First-principles data

Formula, Space group, Functional, Result
RbHoSiSe4, P2_1/m, r2SCAN+rVV10, rubidium 4p occupation number per atom 6.0; normalized first moment of the occupied Rb 4p projected density of states about the VBM -10.68 eV; holmium 5d occupation number per atom 1.7; silicon 3p occupation number per atom 2.3; selenium 4p occupation number per atom 4.7; normalized first moment of the occupied Se 4p projected density of states about the VBM -2.15 eV
Ba2GeSbSe5, Cmc21, r2SCAN+rVV10, "barium 5p occupation number per atom 6.0; barium 5p band centre (filled states only, Fermi level at zero) -13.69 eV; germanium 4s occupation number per atom 1.5; germanium 4s band centre (filled states only, Fermi level at zero) -9.00 eV; germanium 4p occupation number per atom 2.2; antimony 5s occupation number per atom 1.9"
Ga3Sn5, Cmmm, r²SCAN, "gallium 4s occupation number per atom 1.5; gallium 4s band centre (filled states only, Fermi level at zero) -5.09 eV; gallium 4p occupation number per atom 1.7; gallium 4p band centre (filled states only, Fermi level at zero) -4.09 eV; tin 5s occupation number per atom 1.6; tin 5s band centre (filled states only, Fermi level at zero) -6.51 eV"
La2YIn, I4/mmm, r²SCAN, "lanthanum 5d occupation number per atom 2.4; lanthanum 5d band centre (filled states only, Fermi level at zero) -1.17 eV; lanthanum 4f occupation number per atom 0.1; lanthanum 4f band centre (filled states only, Fermi level at zero) -0.77 eV; yttrium 4d occupation number per atom 1.8; yttrium 4d band centre (filled states only, Fermi level at zero) -1.09 eV"
Sc4Rh2Ag, R-3m, r²SCAN, "scandium 3d occupation number per atom 1.8; scandium 3d band centre (filled states only, Fermi level at zero) -1.96 eV; rhodium 4d occupation number per atom 8.5; rhodium 4d band centre (filled states only, Fermi level at zero) -2.79 eV; silver 4d occupation number per atom 9.7; silver 4d band centre (filled states only, Fermi level at zero) -5.79 eV"
AuSnGeTe3, P2_1/m, r2SCAN+rVV10, "gold 5d occupation number per atom 9.6; gold 5d band centre (filled states only, Fermi level at zero) -4.63 eV; tin 5s occupation number per atom 1.8; tin 5s band centre (filled states only, Fermi level at zero) -6.35 eV; tin 5p occupation number per atom 2.1; germanium 4s occupation number per atom 1.8"
ZrRhPdAu, Pmmm, r²SCAN, "zirconium 4d occupation number per atom 2.9; zirconium 4d band centre (filled states only, Fermi level at zero) -3.97 eV; rhodium 4d occupation number per atom 8.4; rhodium 4d band centre (filled states only, Fermi level at zero) -3.10 eV; palladium 4d occupation number per atom 9.3; palladium 4d band centre (filled states only, Fermi level at zero) -4.05 eV"
Y3Cu4Sn4, Immm, r²SCAN, "tin 5p occupation number per atom 3.3; tin 5p band centre (filled states only, Fermi level at zero) -2.76 eV"
Sc2Ti4Si3N3, C2/c, r²SCAN, "nitrogen 2p occupation number per atom 4.1; nitrogen 2p band centre (filled states only, Fermi level at zero) -5.22 eV"
Sc4Zn3Sn, R-3m, r²SCAN, "scandium 3d occupation number per atom 2.1; scandium 3d band centre (filled states only, Fermi level at zero) -1.65 eV; zinc 3d occupation number per atom 9.9; zinc 3d band centre (filled states only, Fermi level at zero) -7.35 eV; tin 5s occupation number per atom 1.4; tin 5s band centre (filled states only, Fermi level at zero) -8.11 eV"
Nb4GaC2As, P-6m2, r²SCAN, "niobium 4d occupation number per atom 4.1; niobium 4d band centre (filled states only, Fermi level at zero) -3.48 eV; gallium 4s occupation number per atom 1.1; gallium 4s band centre (filled states only, Fermi level at zero) -6.47 eV; gallium 4p occupation number per atom 2.1; gallium 4p band centre (filled states only, Fermi level at zero) -2.79 eV"
Al8C3N4, R-3m, r²SCAN, "aluminum 3p occupation number per atom 1.0; aluminum 3p band centre (filled states only, Fermi level at zero) -5.77 eV; carbon 2p occupation number per atom 3.9; carbon 2p band centre (filled states only, Fermi level at zero) -3.63 eV; nitrogen 2p occupation number per atom 4.5; nitrogen 2p band centre (filled states only, Fermi level at zero) -5.19 eV"
Y2Ni3PtIn2, P3m1, r²SCAN, "indium 5s occupation number per atom 1.2; indium 5s band centre (filled states only, Fermi level at zero) -6.26 eV; indium 5p occupation number per atom 2.3; indium 5p band centre (filled states only, Fermi level at zero) -2.93 eV"
LiRhCd2, Fm-3m, r²SCAN, "rhodium 4d occupation number per atom 8.9; rhodium 4d band centre (filled states only, Fermi level at zero) -1.78 eV; cadmium 4d occupation number per atom 10; cadmium 4d band centre (filled states only, Fermi level at zero) -8.91 eV"
CuZrNS, R-3m, r²SCAN, copper 3d occupation number per atom 9.8; normalized first moment of the occupied Cu 3d projected density of states about the VBM -2.20 eV; zirconium 4d occupation number per atom 2.1; normalized first moment of the occupied Zr 4d projected density of states about the VBM -4.15 eV; nitrogen 2p occupation number per atom 4.1; normalized first moment of the occupied N 2p projected density of states about the VBM -3.67 eV
K3La3TiS8, R-3m, r2SCAN+rVV10, potassium 3p occupation number per atom 6.0; normalized first moment of the occupied K 3p projected density of states about the VBM -12.59 eV; lanthanum 5d occupation number per atom 1.7; lanthanum 4f occupation number per atom 0.2; normalized first moment of the occupied La 4f projected density of states about the VBM -0.81 eV; titanium 3d occupation number per atom 2.5
Tl3MnSc3S8, R-3m, r²SCAN, "thallium 6s occupation number per atom 1.8; thallium 6s band centre (filled states only, Fermi level at zero) -4.80 eV; thallium 6p occupation number per atom 0.9; manganese 3d occupation number per atom 5.2; manganese 3d band centre (filled states only, Fermi level at zero) -3.86 eV; scandium 3d occupation number per atom 1.6"
K6Na3GaP4, P6_3/mmc, r2SCAN+rVV10, potassium 3p occupation number per atom 6.0; normalized first moment of the occupied K 3p projected density of states about the VBM -14.65 eV; gallium 4s occupation number per atom 1.1; normalized first moment of the occupied Ga 4s projected density of states about the VBM -6.78 eV; gallium 4p occupation number per atom 2.2; phosphorus 3p occupation number per atom 4.6
Sr3Pd2In9, Immm, r²SCAN, "palladium 4d occupation number per atom 9.4; palladium 4d band centre (filled states only, Fermi level at zero) -2.81 eV; indium 5s occupation number per atom 1.1; indium 5s band centre (filled states only, Fermi level at zero) -5.77 eV; indium 5p occupation number per atom 2.3; indium 5p band centre (filled states only, Fermi level at zero) -2.65 eV"
Ta3Se8Br6, P-1, r2SCAN+rVV10, "tantalum 5d occupation number per atom 3.7; selenium 4p occupation number per atom 4.1; selenium 4p band centre (filled states only, Fermi level at zero) -3.74 eV; bromine 4p occupation number per atom 5.3; bromine 4p band centre (filled states only, Fermi level at zero) -3.06 eV"
BaGa2Si2, Cmcm, r²SCAN, "silicon 3p occupation number per atom 3.0; silicon 3p band centre (filled states only, Fermi level at zero) -3.50 eV"
Ca2PtZn3Ga4, P-4m2, r²SCAN, "platinum 5d occupation number per atom 9.1; platinum 5d band centre (filled states only, Fermi level at zero) -3.49 eV; zinc 3d occupation number per atom 9.9; zinc 3d band centre (filled states only, Fermi level at zero) -7.67 eV; gallium 4s occupation number per atom 1.4; gallium 4s band centre (filled states only, Fermi level at zero) -6.51 eV"
AgIn3Bi, P21/m, r2SCAN+rVV10, "silver 4d occupation number per atom 9.7; silver 4d band centre (filled states only, Fermi level at zero) -5.36 eV; indium 5s occupation number per atom 1.3; indium 5s band centre (filled states only, Fermi level at zero) -5.00 eV; indium 5p occupation number per atom 1.9; indium 5p band centre (filled states only, Fermi level at zero) -3.44 eV"
Zr10In3Sb3, P-62m, r²SCAN, "zirconium 4d occupation number per atom 3.1; zirconium 4d band centre (filled states only, Fermi level at zero) -1.70 eV; indium 5s occupation number per atom 1.1; indium 5s band centre (filled states only, Fermi level at zero) -6.06 eV; indium 5p occupation number per atom 2.5; indium 5p band centre (filled states only, Fermi level at zero) -2.10 eV"